Computed values

HSE06 predicts that CsO4Rb2Rh (I-4m2) (ε_[001] = -1%, uniaxial) has an a of 6.611 angstrom, a lattice parameter c of 7.691 angstrom, a density of 4.650 g/cc, an average nearest-neighbor distance ⟨d_NN⟩ of 2.270 angstrom, a minimum distance from O to its nearest neighbors of 1.837 angstrom and a d_max from O to its first coordination shell of 1.837 angstrom.

SCAN gives C2N2TaW3 (Cm) (ε_[001] = -1.6%, uniaxial) a density of states within about 0.2 eV of the Fermi energy of 0.194 states/eV per atom.

HSE06 predicts that RhAgP2O8 (C2/m) (+1% biaxial strain in the (001) plane) has a net magnetic moment μ of 0.00 μB/atom.

r2SCAN predicts that Cr3P6Sb2W (Cm) has a formation enthalpy of -0.11 eV per atom.

rev-vdW-DF2 predicts that MoS6TaW (Cm) has a calculated energy gap of 0.00 eV.

LDA gives Cl4MoOTl (C2) (ε_[001] = +3%, uniaxial) a net magnetic moment μ of 0.14 μB/atom.

SevenNet-l3i5+D3(BJ) (machine-learned potential) gives MgLaAlO4 (Aem2) a V/N of 12.9 Å3/atom.

PBEsol predicts that AlCo3Cu3 (Imm2) has a density of states within about 0.2 eV of the Fermi energy of 0.843 states/eV per atom, a spin polarization near the Fermi level of -54.84 % and a highest spin moment of any atom of 1.554 μB.

rMS-RPBEl predicts that AlFe3Ti2 (P4/mmm) has a V/N of 12.4 Å3/atom.

r2SCAN gives Ce2Cl5O2 (Cmmm) (-0.75% biaxial strain parallel to (010)) a V/N of 26.8 Å3/atom.

PBEsol gives ZrSe (P63/mmc) a formation enthalpy of -1.41 eV per atom.

LDA gives Hf2ZrTiSi4 (Pm) (remark: doubtful: it includes the strain energy of another functional's geometry) a formation enthalpy of -0.89 eV per atom.

r2SCAN predicts that IrMo3Ta4 (Pmmm) ((001) plane strained biaxially by +2.4%, remaining dimensions unchanged) has a calculated energy gap of 0.00 eV.

PET-MAD-S 1.6 (machine-learned potential) gives Ga3PdSr2 (P63/mmc) a Θ_D (elastic) of 272.8 K.

PBEsol gives CoFe5GeMn (P2/m) (+2% biaxial strain parallel to (100)) a spin polarization near the Fermi level of 1.53 %, a highest spin moment of any atom of 2.432 μB, a strain energy of 11.66 meV atom⁻¹ and a mean biaxial stress (tension positive) of 8.035 GPa.

HSE06 gives RbKAgP (P21/m) a ⟨d⟩ from the Ag site to its 2 NNs of 2.452 angstrom.

MGGAC predicts that GeNi3Pd3Si5 (P4mm) (ε_[110] = -3.6%, uniaxial) has a density of states within about 0.4 eV of the Fermi energy of 0.283 states/eV per atom.

r2SCAN gives F6HgRb2 (Fm-3m) a V/N of 17.7 Å3/atom.

WC predicts that LiY2RuO6 (C2/m) (at 10 GPa) has a net magnetic moment μ of 0.30 μB/atom.

PET-OMat-S (machine-learned potential) predicts that CMoNTa (P3m1) has a compression modulus of 330 GPa.

PBEsol gives CoLaPtSi2 (P4/nmm) (at the lattice parameters of LaIrPtSi2) a polycrystalline transverse sound velocity of 2.559 km s⁻¹ and a Θ_D (elastic) of 327.6 K.

HSE06 predicts that In3La2S6Y (C2/m) ((010) plane strained biaxially by +2.25%, remaining dimensions unchanged) has a calculated energy gap of 2.08 eV.

HSE06 predicts that AgAl4CuNi6 (I4/mmm) has a V/N of 12.0 Å3/atom.

MACE-MPA-0 (machine-learned potential) gives C4GeNb2Ti (P3m1) (at the lattice parameters of Nb2TiSiC4) an elastic modulus C44 of 40.15 GPa, a ν_H of 0.393, a polycrystalline longitudinal sound velocity of 6.414 km s⁻¹, a polycrystalline transverse sound velocity of 2.690 km s⁻¹ and a Θ_D (elastic) of 385.5 K.

PBEsol gives CoMo5 (Cmmm) a V/N of 14.6 Å3/atom.

rSCAN predicts that Al2GaRu12 (I4/m) has a density of states within about 0.4 eV of the Fermi energy of 1.141 states/eV per atom.

r2SCAN predicts that Mn7S2Te5 (R3m) has a density of 4.393 g/cc, an average nearest-neighbor distance ⟨d_NN⟩ of 2.617 angstrom, an a of 4.348 angstrom, a lattice parameter c of 75.25 angstrom and a ⟨d⟩ from the Mn site to its 4 NNs of 2.678 angstrom.

PBEsol gives CsS3Br (R3m) (on the lattice of CsS3Cl) (remark: doubtful) a conduction-band effective mass of 6.11 mₑ.

r2SCAN gives PbTe6Zn5 (P3m1) a density of 5.793 g/cc, an average nearest-neighbor distance ⟨d_NN⟩ of 2.685 angstrom, an a of 4.351 angstrom, a lattice parameter c of 22.72 angstrom and an average first-shell bond length around the Te site of 2.658 angstrom.

r2SCAN+D3(BJ) predicts that C10H8BrN3O2 (P21/m) has an a of 6.920 angstrom, a b of 6.730 angstrom, a lattice parameter c of 11.36 angstrom, a density of 1.842 g/cc, an average nearest-neighbor distance ⟨d_NN⟩ of 1.202 angstrom and a lattice parameter β (conventional cell) of 106.0 degrees.

r2SCAN gives MgPb4SSe4 (I4/m) (at 6 GPa) a conduction-band effective mass of 0.21 mₑ.

r2SCAN gives CoPdSi4 (R-3m) a formation enthalpy of -0.30 eV per atom.